Computed values

HSE06 predicts that monoclinic Nb₃TaGa₄O₁₆ in C2, no. 5 (-3.6% [001] uniaxial strain) has a longest distance from Nb to its first shell of neighbours of 2.160 Å and a mean transverse strain of 0.885 %.

r²SCAN gives NbAl6 in C2/m (+1.6% uniaxial strain along [001]) a longest distance from Nb to its first shell of neighbours of 2.872 Å and a mean transverse strain of -0.340 %.